Simulation summary

compound & symmetry & method & result \\
\hline
cubic CaO (100) on orthorhombic Bi$_{2}$TeO$_{6}$ (010) & - & r2SCAN+rVV10 with HSE06 band edges & valence offset (film less substrate) -0.0519 eV; conduction offset (film less substrate) 2.29 eV \\
cubic BaO (100) on cubic Cu$_{3}$TaS$_{4}$ (100) & - & r2SCAN+rVV10 with HSE06 band edges & valence offset (film less substrate) 0.580 eV; conduction offset (film less substrate) 0.960 eV \\
CrB-type NiB (010)/monoclinic Ga$_{2}$O$_{3}$ (100) interface & - & r2SCAN+rVV10 & shortest distance across 2.13 Å; interface dipole 0.612 eV \\
Te$_{2}$SeO$_{7}$ & Pmn2$_{1}$ & a fit to the RPA's screening (on r2SCAN's bands) & inverse range of the screening 1.30 Å⁻¹ \\